First-principles data

WRh2Cu, (100) film, about 8 Å thick ({110} on the underlying tetragonal axes) by hybrid DFT (HSE06) → density of states within about 0.2 eV of the Fermi energy 0.726 states/eV per atom
Pd2AuAg2In2(100) surface (C2/m, #12), 9.1 Å film by HSE03 (remark: doubtful: it includes the strain energy of another functional's geometry) → specific surface energy 0.9 J/m^2
Ag3PSe4 (Pmn2_1, #31), Au_Ag center (site 2 of 2), 1 in 12 by PET-OMat-S+D3(BJ) (machine-learned potential) → substitution energy E_sub 0.3 eV
Ge2Bi2STe4 (R3m, #160), neutral V_Te center (next to 3 Bi), 36-atom cell, from the pure elements by r2SCAN+rVV10 → formation energy E_f 1.5 eV
ilmenite nickel(II) titanate (R-3, #148), Ge_Ni center, 1 in 8 by hybrid DFT (HSE06) (remark: not the ground state; doubtful: it includes the strain energy of another functional's geometry) → substitution energy E_sub 3.0 eV
Cu4Mg2SiGeSe4S4 (Amm2, #38) by PET-OMAD-S+D3(BJ) (machine-learned potential) → bulk modulus 77 GPa
BaRhPdBi2 (P2_1/m, #11) by rMS-RPBEl (remark: doubtful: it includes the strain energy of another functional's geometry) → heat of formation -0.6 eV/atom
CaAg2TeSe4 (Imma), (110) surface, 11.3 Å film by DFT-PBEsol → density of states within about 0.2 eV of the Fermi energy 0.425 states/eV per atom
Hf5ZrVSb2 (Amm2, #38) by DFT (r2SCAN) → heat of formation -0.4 eV/atom
Ge2Sb2SeTe4 (Cm, #8), Pb_Sb center (next to 2 Se and 4 Te), 1 in 8 by DFT (LDA) (remark: doubtful: it includes the strain energy of another functional's geometry) → substitution energy E_sub -0.2 eV
WV3Se8 (Cm, #8) by rVV10 → net spin moment 0.2 μB/atom
Cr3Si-type Mo3Sn, Lu_Mo center, 1 in 24 by MGGAC → density of states within about 0.4 eV of the Fermi energy 0.534 states/eV per atom
CoPtNiSi3 (R3m), (11-20) surface, 7.4 Å film by BLYP (remark: doubtful: it includes the strain energy of another functional's geometry) → specific surface energy 0.9 J/m^2
InAlSe2(110) surface (P-1, #2), 14.1 Å film by vdW-DF3-opt1 → E_vac − E_CBM 4.1 eV
CoRuCuAl3 (I4/mmm, #139) by PET-OMat-S (machine-learned potential) → bulk modulus 160 GPa
Zn2SeTe (Pmm2, #25), Cl_Se center (site 2 of 2), 1 in 6 by hybrid DFT (HSE06) → calculated widest gap in the density of states around E_F 1.325 eV, calculated energy separation between the highest filled and lowest empty states 0.000 eV [observed: undoped ZnSe0.5Te0.5 (alloy, F-43m): band gap 2.3 eV]
Cu2ZnSiS2Se2 (C2), Mn substituting for Cu, 1 in 8 by DFT-PBEsol → a-axis lattice constant 11.95 Å, b lattice parameter 5.346 Å, c 5.362 Å, average distance from the impurity site to the 4 nearest atoms 2.365 Å, ΔV/V (per-atom volumes) 0.970 %
zirconium monotelluride, neutral V_Te center in a sheet, 36-atom cell by DFT (r2SCAN) (remark: doubtful) → net magnetic moment of the simulation cell (spin only) 0.000 μB
TiMoMn4 (F-43m, #216) by SCAN → density of states within about 0.4 eV of the Fermi energy 1.329 states/eV per atom
ZrRh5Al4(110) surface (P4/mmm, #123), 8.4 Å film by HISS → electron work function 4.5 eV
TiNbCN(001) surface (C2/m, #12), 15.5 Å film by hybrid DFT (HSE06) → electron work function 3.0 eV
Ni3Cu2Al5 (Cmmm, #65) by DFT-PBEsol → bulk modulus 155 GPa
CsRb2IrO4 (I-4m2, #119) by DFT (r2SCAN) → calculated widest gap in the density of states around E_F 0.585 eV, calculated energy separation between the highest filled and lowest empty states 0.407 eV
D019 MoCo3 (P6_3/mmc, #194), Nb_Co center, 1 in 18 by DFT-PBEsol → substitution energy E_sub 1.3 eV
beryllium diphosphide (C2/c, #15), Rh_P center (site 1 of 5), 1 in 16 by DFT (r2SCAN) → substitution energy E_sub 1.3 eV
Ga4Al4P7As (P1, #1), neutral H_i center, 32-atom cell by r2SCAN+rVV10 → calculated widest gap in the density of states around E_F 1.141 eV, calculated energy separation between the highest filled and lowest empty states 0.000 eV
Ni3Ge2 (R-3m, #166) by SevenNet-l3i5 (machine-learned potential) → min. optical phonon freq. at Γ (imag. as negative) 58.15 cm^-1
CsNaHgTe2 (C2/m, #12), As_Te center, 1 in 12 by r2SCAN+D4 (remark: doubtful) → calculated widest gap in the density of states around E_F 0.958 eV
SrZn2Al5 (Immm), (100) surface, 10.4 Å film by vdW-DF → electron work function 3.4 eV
Rb2MgCdF6 (P4/mmm), Bi substituting for Cd, 1 in 4 by MACE-MPA-0 (machine-learned potential) → substitution energy E_sub 0.4 eV
LaTa3O9 (Pnma), neutral Ta-on-La antisite, 52-atom cell by DFT-PBEsol (remark: doubtful: the moment doesn't fit the electron count, so bands are partly filled on this k-mesh) → calculated widest gap in the density of states around E_F 2.572 eV, calculated energy separation between the highest filled and lowest empty states 0.000 eV [observed: undoped LaTa3O9 (perovskite): band gap 3.87 eV]
GaTeSiAs (P3m1), sheet, 4 layers by rev-vdW-DF2 (remark: doubtful) → E_vac − E_CBM 4.8 eV